Relaxed structures from a DFT study of Al substituting for Si at the (111) twin boundary in MnP-type NiSi

They can include metastable forms and reference structures, such as a clean host or a free molecule. Learned potentials proposed many of the starting structures, and made any amorphous part.

A periodic cell (AlNi120Si119), relaxed in r2SCAN with the first 42 atoms held:
240
Lattice="10.3848 6.2326 0 -7.9396 6.2326 0 0 0 25.4229" pbc="T T T"
Ni 0.103 1.314 0
Ni -0.793 5.013 0
Ni 5.316 5.013 0
Ni -1.729 7.547 0
Ni 4.38 7.547 0
Ni 3.484 11.246 0
Si -4.029 7.242 1.133
Si 2.079 7.241 1.133
Si 8.188 7.241 1.133
Ni 2.18 2.553 1.3
Si -0.035 3.245 1.3
Si -2.482 4.264 1.333
Si 3.626 4.264 1.333
Ni 0.349 8.785 1.3
Ni 6.457 8.785 1.3
Si -1.867 9.478 1.3
Si 4.241 9.478 1.3
Si 1.794 10.497 1.333
Ni -4.705 5.041 1.553
Ni 1.403 5.041 1.553
Ni 7.512 5.041 1.553
Si -6.441 6.582 1.653
Si -0.333 6.581 1.653
Si 5.776 6.581 1.653
Si -6.441 6.582 23.769
Si -0.333 6.581 23.769
Si 5.776 6.581 23.769
Ni -4.705 5.041 23.87
Ni 1.403 5.041 23.87
Ni 7.512 5.041 23.87
Ni 2.18 2.553 24.123
Si -0.035 3.245 24.123
Si -2.482 4.264 24.09
Si 3.626 4.264 24.09
Ni 0.349 8.785 24.123
Ni 6.457 8.785 24.123
Si -1.867 9.478 24.123
Si 4.241 9.478 24.123
Si 1.794 10.497 24.09
Si -4.029 7.242 24.29
Si 2.079 7.241 24.29
Si 8.188 7.241 24.29
Ni -2.555 6.247 2.487
Ni 3.555 6.246 2.482
Ni 9.66 6.245 2.489
Ni -1.697 2.526 2.756
Ni -3.528 8.758 2.759
Ni 2.578 8.76 2.754
Si 2.136 2.169 3.501
Si 0.302 8.409 3.502
Si 6.415 8.408 3.503
Ni 0.425 3.692 3.67
Ni -1.409 9.926 3.68
Ni 4.702 9.929 3.667
Si -4.289 5.478 3.809
Si 1.817 5.477 3.804
Si 7.925 5.475 3.812
Si -1.823 4.498 3.888
Si 4.284 4.499 3.885
Si 2.45 10.727 3.892
Ni -6.523 6.239 4.002
Ni -0.414 6.242 4.002
Ni 5.694 6.242 4.001
Si -0.303 1.534 4.248
Si 3.972 7.77 4.237
Si -2.137 7.765 4.253
Ni -4.392 7.472 4.992
Ni 1.713 7.478 4.986
Ni 7.827 7.475 4.987
Ni -3.54 3.738 5.239
Ni 2.571 3.728 5.23
Ni 0.734 9.966 5.248
Si 0.313 3.43 5.958
Si -1.52 9.658 5.971
Si 4.583 9.66 5.952
Ni -1.397 4.963 6.173
Ni 4.709 4.956 6.174
Ni 2.875 11.187 6.18
Si -6.115 6.722 6.32
Si -0.003 6.728 6.325
Si 6.105 6.726 6.314
Si -3.655 5.725 6.397
Si 2.446 5.723 6.357
Si 8.56 5.727 6.395
Ni -0.428 1.26 6.535
Ni -2.259 7.489 6.542
Ni 3.852 7.493 6.511
Si -2.133 2.795 6.747
Si 3.97 2.784 6.752
Si 2.137 9.01 6.759
Ni 1.714 2.482 7.472
Ni -0.119 8.707 7.488
Ni 5.995 8.724 7.46
Ni -5.378 4.971 7.72
Ni 0.73 4.977 7.714
Ni 6.84 4.977 7.727
Si -1.518 4.699 8.465
Si 4.574 4.667 8.458
Si 2.755 10.902 8.466
Ni 2.876 6.199 8.607
Ni -3.251 6.206 8.715
Ni 8.983 6.205 8.704
Si 0.001 1.722 8.821
Si -1.837 7.949 8.83
Si 4.271 7.943 8.806
Si -5.48 6.968 8.905
Si 6.775 6.994 8.871
Ni -2.242 2.536 9.031
Ni 3.851 2.518 9.04
Si 0.648 6.949 8.956
Ni 2.02 8.74 9.051
Si -3.972 4.038 9.213
Si 2.14 4.053 9.212
Si 0.314 10.273 9.219
Ni -0.14 3.691 9.957
Ni 5.973 3.697 9.951
Ni 4.136 9.906 9.959
Ni 5.079 6.203 10.139
Ni -7.218 6.197 10.221
Ni -1.13 6.211 10.251
Al 2.824 5.923 11.036
Si -3.349 5.861 11.065
Si 8.878 5.881 11.056
Ni -5.074 7.405 11.167
Ni 7.151 7.42 11.154
Ni 0.962 7.454 11.232
Si 0.634 1.941 11.373
Si -1.808 2.985 11.41
Si 4.285 3.017 11.423
Ni -4.037 3.649 11.413
Ni 2.069 3.639 11.414
Si 4.904 8.137 11.366
Si -1.221 8.219 11.38
Si 2.465 9.191 11.426
Ni 0.249 9.925 11.427
Si -5.752 5.2 11.578
Si 0.376 5.218 11.576
Si 6.456 5.223 11.579
Ni -1.05 1.216 12.713
Ni -1.929 4.918 12.705
Ni -2.89 7.45 12.709
Ni 2.34 11.152 12.702
Ni 4.224 4.903 12.809
Ni 3.243 7.49 12.775
Si -5.741 5.214 13.846
Si 0.362 5.22 13.844
Si 6.486 5.224 13.848
Si 0.65 1.967 14.038
Si -1.786 2.989 14.012
Si 4.309 2.96 14.032
Ni -3.994 3.689 14.019
Ni 2.094 3.679 14.009
Si -1.183 8.193 14.037
Si 2.485 9.246 14.034
Ni 0.265 9.909 14.019
Si 4.945 8.222 14.055
Ni 1.041 7.427 14.249
Ni -5.074 7.415 14.266
Ni 7.154 7.426 14.26
Si -3.323 5.887 14.369
Si 2.771 5.882 14.363
Si 8.889 5.88 14.364
Ni -7.213 6.218 15.2
Ni -1.101 6.218 15.205
Ni 4.998 6.22 15.192
Ni -0.128 3.703 15.474
Ni 5.972 3.702 15.468
Ni 4.154 9.947 15.49
Si -3.962 4.059 16.223
Si 2.144 4.055 16.214
Si 0.307 10.288 16.219
Ni -2.255 2.536 16.383
Ni 3.854 2.531 16.392
Ni 2.02 8.771 16.384
Si -5.479 6.98 16.526
Si 0.633 6.985 16.52
Si 6.736 6.983 16.516
Si -0.005 1.732 16.602
Si -1.833 7.966 16.602
Si 4.272 7.964 16.603
Ni -3.245 6.223 16.718
Ni 2.86 6.221 16.716
Ni 8.969 6.22 16.712
Si -1.522 4.695 16.962
Si 4.582 4.697 16.96
Si 2.752 10.932 16.968
Ni -5.375 4.986 17.712
Ni 0.732 4.986 17.704
Ni 6.837 4.986 17.703
Ni 1.712 2.491 17.955
Ni -0.118 8.724 17.957
Ni 5.99 8.722 17.956
Si -2.135 2.797 18.669
Si 3.971 2.797 18.675
Si 2.14 9.03 18.672
Ni -0.43 1.265 18.887
Ni -2.261 7.501 18.888
Ni 3.848 7.499 18.889
Si -3.653 5.735 19.032
Si 2.453 5.734 19.03
Si 8.561 5.732 19.028
Si -6.113 6.734 19.11
Si -0.005 6.733 19.107
Si 6.101 6.731 19.106
Ni 4.708 4.967 19.25
Ni -1.398 4.966 19.25
Ni 2.878 11.199 19.253
Si 0.308 3.436 19.465
Si -1.524 9.67 19.466
Si 4.584 9.667 19.468
Ni -3.542 3.742 20.179
Ni 2.566 3.743 20.182
Ni 0.735 9.975 20.182
Ni -4.391 7.481 20.436
Ni 1.717 7.481 20.433
Ni 7.823 7.481 20.43
Si -0.305 1.537 21.175
Si -2.135 7.771 21.175
Si 3.973 7.77 21.176
Ni -6.521 6.244 21.423
Ni -0.413 6.244 21.421
Ni 5.695 6.244 21.422
Si -1.825 4.5 21.535
Si 4.284 4.5 21.535
Si 2.452 10.732 21.536
Si -4.29 5.481 21.615
Si 1.818 5.482 21.614
Si 7.927 5.483 21.614
Ni 0.425 3.697 21.752
Ni -1.405 9.93 21.753
Ni 4.703 9.929 21.754
Si 2.136 2.178 21.921
Si 0.306 8.41 21.92
Si 6.414 8.41 21.92
Ni -1.697 2.528 22.666
Ni -3.528 8.76 22.667
Ni 2.579 8.76 22.667
Ni -2.554 6.248 22.936
Ni 3.554 6.248 22.937
Ni 9.663 6.248 22.937

A periodic cell (AlNi120Si119), relaxed in r2SCAN with the first 42 atoms held:
240
Lattice="10.3848 6.2326 0 -7.9396 6.2326 0 0 0 25.4229" pbc="T T T"
Ni 0.103 1.314 0
Ni -0.793 5.013 0
Ni 5.316 5.013 0
Ni -1.729 7.547 0
Ni 4.38 7.547 0
Ni 3.484 11.246 0
Si -4.029 7.242 1.133
Si 2.079 7.241 1.133
Si 8.188 7.241 1.133
Ni 2.18 2.553 1.3
Si -0.035 3.245 1.3
Si -2.482 4.264 1.333
Si 3.626 4.264 1.333
Ni 0.349 8.785 1.3
Ni 6.457 8.785 1.3
Si -1.867 9.478 1.3
Si 4.241 9.478 1.3
Si 1.794 10.497 1.333
Ni -4.705 5.041 1.553
Ni 1.403 5.041 1.553
Ni 7.512 5.041 1.553
Si -6.441 6.582 1.653
Si -0.333 6.581 1.653
Si 5.776 6.581 1.653
Si -6.441 6.582 23.769
Si -0.333 6.581 23.769
Si 5.776 6.581 23.769
Ni -4.705 5.041 23.87
Ni 1.403 5.041 23.87
Ni 7.512 5.041 23.87
Ni 2.18 2.553 24.123
Si -0.035 3.245 24.123
Si -2.482 4.264 24.09
Si 3.626 4.264 24.09
Ni 0.349 8.785 24.123
Ni 6.457 8.785 24.123
Si -1.867 9.478 24.123
Si 4.241 9.478 24.123
Si 1.794 10.497 24.09
Si -4.029 7.242 24.29
Si 2.079 7.241 24.29
Si 8.188 7.241 24.29
Ni -2.553 6.248 2.484
Ni 3.554 6.246 2.486
Ni 9.663 6.247 2.485
Ni -1.697 2.527 2.755
Ni -3.527 8.76 2.757
Ni 2.581 8.76 2.756
Si 2.142 2.178 3.506
Si 0.306 8.409 3.502
Si 6.414 8.408 3.502
Ni 0.429 3.695 3.668
Ni -1.407 9.928 3.674
Ni 4.705 9.93 3.671
Si -4.288 5.484 3.809
Si 1.82 5.48 3.81
Si 7.928 5.478 3.807
Si -1.823 4.5 3.883
Si 4.283 4.497 3.891
Si 2.454 10.732 3.886
Ni -6.52 6.244 4.002
Ni -0.411 6.244 4
Ni 5.696 6.241 4.001
Si -0.302 1.536 4.242
Si -2.135 7.768 4.247
Si 3.975 7.77 4.247
Ni -4.389 7.482 4.996
Ni 1.719 7.481 4.988
Ni 7.828 7.477 4.987
Ni -3.538 3.741 5.237
Ni 2.569 3.741 5.25
Ni 0.738 9.97 5.24
Si 0.31 3.429 5.953
Si -1.521 9.662 5.96
Si 4.593 9.665 5.957
Ni -1.395 4.965 6.164
Ni 4.714 4.96 6.177
Ni 2.887 11.196 6.17
Si -6.109 6.734 6.321
Si 0 6.731 6.317
Si 6.11 6.724 6.315
Si -3.649 5.732 6.392
Si 2.458 5.736 6.387
Si 8.566 5.726 6.388
Ni -0.425 1.256 6.525
Ni -2.256 7.496 6.534
Ni 3.857 7.498 6.533
Si -2.129 2.793 6.742
Si 2.147 9.028 6.746
Si 3.969 2.79 6.769
Ni 1.707 2.49 7.48
Ni -0.115 8.717 7.471
Ni 6.002 8.717 7.462
Ni -5.366 4.982 7.72
Ni 0.734 4.986 7.707
Ni 6.851 4.976 7.719
Si -1.528 4.693 8.449
Si 4.6 4.69 8.466
Si 2.766 10.924 8.461
Ni -3.252 6.217 8.708
Ni 2.883 6.223 8.688
Ni 8.971 6.202 8.702
Si 0.003 1.683 8.81
Si -1.842 7.967 8.814
Si 4.29 7.964 8.82
Si -5.474 6.978 8.915
Si 0.646 6.971 8.921
Si 6.747 6.975 8.902
Ni -2.252 2.524 9.021
Ni 2.041 8.762 9.022
Ni 3.846 2.547 9.065
Si -3.96 4.043 9.206
Si 2.14 4.079 9.207
Si 0.328 10.273 9.209
Ni -0.113 3.656 9.858
Ni 6.004 3.699 9.948
Ni 4.159 9.934 9.952
Ni -7.209 6.207 10.244
Ni -1.124 6.228 10.185
Ni 5.015 6.217 10.225
Si 2.804 5.882 11.048
Si -3.301 5.866 11.064
Si 8.893 5.885 11.056
Ni 1.079 7.456 11.144
Ni -5.036 7.398 11.166
Ni 7.171 7.432 11.163
Si 0.684 1.994 11.368
Si -1.751 3.018 11.388
Si 4.384 2.96 11.417
Ni 2.215 3.629 11.374
Ni -3.985 3.668 11.41
Si -1.138 8.175 11.383
Si 4.943 8.198 11.379
Si 2.501 9.228 11.405
Ni 0.279 9.918 11.415
Si -5.713 5.212 11.577
Al 0.388 5.157 11.569
Si 6.49 5.226 11.575
Ni -1.021 1.23 12.697
Ni -1.917 4.914 12.743
Ni 4.196 4.911 12.715
Ni -2.845 7.437 12.721
Ni 3.247 7.449 12.711
Ni 2.353 11.152 12.71
Si -5.742 5.217 13.843
Si 6.479 5.22 13.842
Si 0.327 5.2 13.913
Si 0.647 1.966 14.05
Si -1.785 2.98 14.02
Si 4.305 2.981 14.009
Ni -4.006 3.675 14.013
Ni 2.078 3.686 13.976
Si 4.932 8.199 14.044
Si 2.482 9.213 14.007
Ni 0.27 9.909 14.012
Si -1.178 8.201 14.059
Ni -5.069 7.423 14.257
Ni 1.034 7.414 14.254
Ni 7.154 7.421 14.259
Si -3.338 5.88 14.374
Si 2.771 5.879 14.355
Si 8.889 5.885 14.355
Ni -7.218 6.21 15.194
Ni -1.126 6.221 15.228
Ni 4.996 6.212 15.19
Ni -0.134 3.685 15.519
Ni 5.969 3.705 15.466
Ni 4.143 9.932 15.468
Si -3.97 4.049 16.217
Si 2.137 4.056 16.196
Si 0.304 10.281 16.215
Ni -2.262 2.526 16.392
Ni 3.847 2.534 16.381
Ni 2.017 8.764 16.378
Si -5.483 6.979 16.516
Si 0.628 6.979 16.522
Si 6.73 6.976 16.516
Si -0.01 1.707 16.61
Si -1.846 7.973 16.613
Si 4.268 7.96 16.598
Ni -3.255 6.219 16.721
Ni 2.858 6.216 16.711
Ni 8.96 6.21 16.713
Si -1.537 4.689 16.978
Si 4.577 4.692 16.957
Si 2.749 10.923 16.959
Ni -5.379 4.982 17.703
Ni 0.732 4.98 17.711
Ni 6.834 4.98 17.702
Ni 1.705 2.49 17.944
Ni -0.12 8.719 17.96
Ni 5.985 8.717 17.954
Si -2.141 2.789 18.677
Si 3.966 2.792 18.668
Si 2.139 9.027 18.667
Ni -0.433 1.258 18.891
Ni -2.265 7.496 18.891
Ni 3.846 7.497 18.885
Si -3.658 5.729 19.032
Si 2.453 5.734 19.029
Si 8.557 5.726 19.028
Si -6.117 6.733 19.104
Si -0.008 6.726 19.108
Si 6.1 6.728 19.108
Ni 4.705 4.962 19.245
Ni 2.876 11.195 19.248
Ni -1.402 4.962 19.257
Si 0.304 3.429 19.466
Si -1.526 9.667 19.467
Si 4.583 9.666 19.465
Ni -3.545 3.739 20.184
Ni 2.562 3.741 20.175
Ni 0.735 9.97 20.182
Ni -4.394 7.479 20.431
Ni 1.714 7.48 20.43
Ni 7.822 7.475 20.435
Si -0.306 1.536 21.177
Si -2.138 7.769 21.176
Si 3.971 7.768 21.174
Ni -6.523 6.243 21.421
Ni -0.415 6.242 21.422
Ni 5.694 6.241 21.422
Si -1.827 4.498 21.538
Si 4.281 4.497 21.531
Si 2.452 10.731 21.534
Si -4.292 5.481 21.615
Si 1.817 5.481 21.613
Si 7.926 5.477 21.614
Ni 0.424 3.695 21.752
Ni -1.408 9.927 21.753
Ni 4.701 9.927 21.752
Si 2.137 2.178 21.919
Si 0.304 8.408 21.921
Si 6.412 8.407 21.921
Ni -1.698 2.526 22.667
Ni -3.53 8.76 22.667
Ni 2.579 8.759 22.666
Ni -2.555 6.247 22.937
Ni 3.553 6.246 22.936
Ni 9.661 6.247 22.936

A slab (AlNi120Si119), relaxed in r2SCAN with the first 42 atoms held:
240
Lattice="10.3848 6.2326 0 -7.9396 6.2326 0 0 0 37.08" pbc="T T F"
Si -6.46 6.604 17.323
Si -0.352 6.603 17.323
Si 5.756 6.603 17.323
Ni -4.723 5.061 17.432
Ni 1.385 5.062 17.432
Ni 7.494 5.061 17.432
Si -2.501 4.282 17.643
Si 3.607 4.282 17.643
Si 1.776 10.515 17.643
Ni 2.162 2.571 17.686
Si -0.055 3.265 17.675
Ni 0.33 8.804 17.686
Ni 6.438 8.804 17.686
Si -1.886 9.498 17.675
Si 4.222 9.498 17.675
Si -4.05 7.264 17.844
Si 2.059 7.263 17.844
Si 8.167 7.263 17.844
Ni 0.085 1.333 18.978
Ni -0.811 5.036 18.977
Ni 5.298 5.035 18.977
Ni -1.746 7.565 18.978
Ni 4.362 7.565 18.978
Ni 3.466 11.268 18.977
Si -4.04 7.27 20.108
Si 2.068 7.269 20.108
Si 8.176 7.269 20.108
Ni 2.168 2.575 20.275
Si -0.048 3.268 20.272
Si -2.494 4.283 20.309
Si 3.614 4.283 20.309
Ni 0.337 8.808 20.275
Ni 6.445 8.808 20.275
Si -1.879 9.5 20.272
Si 4.229 9.5 20.272
Si 1.783 10.516 20.309
Ni -4.713 5.064 20.511
Ni 1.395 5.064 20.511
Ni 7.504 5.064 20.511
Si -6.449 6.605 20.629
Si -0.341 6.605 20.629
Si 5.767 6.605 20.629
Ni -0.961 1 6.498
Ni -2.792 7.233 6.498
Ni 3.316 7.233 6.498
Ni -1.703 4.899 6.86
Ni 4.406 4.899 6.86
Ni 2.574 11.132 6.86
Si -5.632 5.254 7.184
Si 0.476 5.254 7.184
Si 6.585 5.254 7.184
Si 0.715 1.933 7.528
Si -1.793 2.803 7.473
Si 4.315 2.802 7.473
Si -1.116 8.166 7.528
Si 4.992 8.166 7.529
Si 2.484 9.035 7.473
Ni -3.953 3.65 7.609
Ni 2.155 3.649 7.609
Ni 0.324 9.882 7.609
Ni -5.076 7.37 7.868
Ni 1.033 7.37 7.868
Ni 7.141 7.37 7.868
Si -3.357 5.817 8.052
Si 2.751 5.817 8.052
Si 8.859 5.818 8.052
Ni -7.154 6.217 8.806
Ni -1.046 6.217 8.805
Ni 5.062 6.217 8.805
Ni -0.141 3.713 8.914
Ni 5.967 3.713 8.914
Ni 4.136 9.945 8.914
Si -4.02 4.027 9.793
Si 2.088 4.027 9.793
Si 0.257 10.26 9.793
Ni -2.258 2.537 9.916
Ni 3.85 2.537 9.916
Ni 2.019 8.769 9.916
Si 0.001 1.758 10.109
Si -5.479 6.99 10.11
Si 0.629 6.99 10.11
Si 6.737 6.99 10.11
Si -1.831 7.991 10.109
Si 4.278 7.991 10.109
Ni -3.24 6.22 10.315
Ni 2.869 6.22 10.314
Ni 8.977 6.22 10.315
Si -1.516 4.673 10.48
Si 4.592 4.673 10.48
Si 2.761 10.906 10.481
Ni -5.393 4.996 11.281
Ni 0.715 4.996 11.281
Ni 6.823 4.996 11.281
Ni 1.69 2.501 11.529
Ni -0.141 8.734 11.529
Ni 5.967 8.734 11.529
Si -2.161 2.815 12.207
Si 3.948 2.815 12.206
Si 2.116 9.048 12.206
Ni -0.445 1.293 12.439
Ni -2.277 7.525 12.439
Ni 3.832 7.525 12.439
Si -3.676 5.759 12.604
Si 2.432 5.759 12.604
Si 8.54 5.759 12.604
Si -6.138 6.748 12.669
Si -0.029 6.748 12.669
Si 6.079 6.748 12.669
Ni -1.429 4.984 12.79
Ni 4.68 4.984 12.79
Ni 2.848 11.217 12.79
Si 0.28 3.453 13.023
Si -1.551 9.686 13.023
Si 4.557 9.686 13.023
Ni -3.561 3.759 13.736
Ni 2.547 3.759 13.736
Ni 0.716 9.992 13.736
Ni -4.411 7.508 13.989
Ni 1.698 7.508 13.989
Ni 7.806 7.507 13.99
Si -0.323 1.558 14.73
Si -2.155 7.79 14.73
Si 3.953 7.79 14.73
Ni -6.545 6.265 14.98
Ni -0.437 6.265 14.98
Ni 5.672 6.265 14.98
Si -1.845 4.519 15.084
Si 4.263 4.519 15.084
Si 2.431 10.751 15.084
Si -4.31 5.504 15.171
Si 1.798 5.504 15.171
Si 7.906 5.504 15.171
Ni 0.403 3.722 15.307
Ni -1.428 9.954 15.307
Ni 4.68 9.955 15.307
Si 2.115 2.201 15.48
Si 0.284 8.434 15.48
Si 6.392 8.434 15.48
Ni -1.718 2.548 16.219
Ni -3.549 8.78 16.219
Ni 2.559 8.78 16.219
Ni -2.574 6.267 16.495
Ni 3.534 6.267 16.495
Ni 9.643 6.267 16.495
Ni 3.547 6.27 21.449
Ni -2.56 6.27 21.451
Ni 9.654 6.268 21.455
Ni -1.707 2.552 21.734
Ni -3.538 8.783 21.735
Ni 2.568 8.785 21.734
Si 2.126 2.196 22.476
Si 0.294 8.434 22.478
Si 6.403 8.433 22.475
Ni 0.417 3.722 22.636
Ni -1.416 9.953 22.64
Ni 4.694 9.955 22.631
Si -4.3 5.506 22.773
Si 1.807 5.506 22.771
Si 7.916 5.503 22.774
Si -1.831 4.525 22.871
Si 4.275 4.523 22.865
Si 2.444 10.754 22.879
Ni -6.536 6.265 22.983
Ni -0.427 6.268 22.98
Ni 5.682 6.266 22.974
Si -0.31 1.562 23.219
Si -2.144 7.791 23.22
Si 3.965 7.795 23.212
Ni -4.4 7.499 23.964
Ni 1.709 7.505 23.96
Ni 7.82 7.506 23.956
Ni -3.553 3.764 24.206
Ni 2.558 3.757 24.204
Ni 0.724 9.993 24.218
Si 0.303 3.457 24.931
Si -1.532 9.682 24.934
Si 4.568 9.69 24.92
Ni -1.412 4.996 25.171
Ni 4.691 4.986 25.158
Ni 2.853 11.22 25.19
Si 2.447 5.755 25.331
Si 8.549 5.762 25.344
Si -6.117 6.742 25.301
Si -0.002 6.748 25.304
Si 6.099 6.743 25.283
Si -3.662 5.753 25.351
Ni -0.423 1.294 25.507
Ni -2.255 7.518 25.51
Ni 3.853 7.527 25.494
Si -2.14 2.825 25.71
Si 3.963 2.812 25.716
Si 2.125 9.042 25.726
Ni 1.71 2.501 26.439
Ni 5.987 8.738 26.419
Ni -0.131 8.727 26.453
Ni -5.369 4.968 26.675
Ni 0.746 4.985 26.678
Ni 6.846 4.985 26.675
Si -1.506 4.693 27.479
Si 4.572 4.665 27.456
Si 2.781 10.899 27.503
Ni -3.229 6.205 27.632
Ni 2.89 6.206 27.581
Ni 9.02 6.209 27.613
Si 0.041 1.738 27.834
Si 6.78 6.983 27.823
Si -1.812 7.957 27.835
Si 4.306 7.954 27.816
Si -5.483 6.949 27.877
Si 0.631 6.938 27.915
Ni -2.223 2.514 27.971
Ni 3.857 2.495 27.979
Ni 2.033 8.71 27.989
Si -3.968 4.038 28.187
Si 2.155 4.066 28.198
Si 0.327 10.283 28.187
Ni 5.992 3.726 28.918
Ni -0.127 3.723 28.967
Ni 4.133 9.914 29.017
Ni 5.108 6.173 29.139
Ni -7.204 6.211 29.253
Ni -1.137 6.216 29.267
Si -3.267 5.87 30.02
Si 8.977 5.907 30.003
Al 2.938 6.072 30.12
Ni -5.103 7.381 30.097
Ni 7.133 7.376 30.062
Ni 0.875 7.433 30.15
Si -1.805 2.798 30.343
Si 4.279 2.863 30.337
Si 2.436 8.991 30.347
Si 0.579 1.975 30.417
Ni -3.973 3.604 30.355
Ni 2.13 3.627 30.362
Si 4.884 8.111 30.351
Si -1.313 8.257 30.411
Ni 0.309 9.89 30.363
Si 0.592 5.26 30.541
Si -5.546 5.238 30.61
Si 6.677 5.24 30.583
